Simulation summary

otherwise H-covered Ge(001)-2×1, with its top layer of Si, band of the bend of SiH bonded to Cl and two Ge (mixed with the wag of SiH2 bonded to two Ge; the lower in wavenumber of 2 such; one mode per cell) at the reacting site before the step Cl* + H* → HCl(g) (with both atoms from the first of two neighbouring top atoms that aren't dimerised (SiH-Cl and SiH-H); each site atom also has an outer H), simulation cell of 2.6 nm² by rev-vdW-DF2 (remark: not checked against measurements) => IR intensity per cell with the field normal to the surface 0.0 km/mol
wurtzite AlN with Ca on 8.33% of the cation sites and Ti on 8.33% of the cation sites, (0001) film at +2% biaxial strain, one quasi-random Al40Ca4Ti4N48 cell, single domain by r²SCAN+rVV10 (remark: not checked against measurements) => stress-form piezoelectric constant (e33) 2.18 C/m², stress-form piezoelectric constant (e31) -0.45 C/m², stress-form piezoelectric constant (e15) -0.18 C/m², effective thin-film piezoelectric coefficient e$_{31}$,f -1.45 C/m²
Ge-doped layered hexagonal Al$_{0.67}$Sc$_{0.33}$N with charge-compensating cation vacancies (Ge on 6.25%, vacancies on 2.08% of cation sites), layers held flat, relaxed lattice parameters and positions (zero stress), one Al$_{28}$Sc$_{16}$Ge$_{3}$N$_{48}$ SQS, no configurational averaging by r²SCAN+rVV10 => effective CN of N 4.4, average bond length l$_{av}$ of N 2.006 Å
PtSiTi (Pnma), structure optimized with r2SCAN, axes chosen so that c > a > b by LAK + Boltzmann transport with a constant mean free path (remark: the same calculation in r2SCAN missed its lab check) => single-band carrier concentration at 295 K from the absolute value of the mean R$_{H}$ 0.125 ×10²² cm⁻³, μ$_{Hall}$/ℓ (T = 295 K, MFP ℓ in nm) 5.10 cm²/(V s)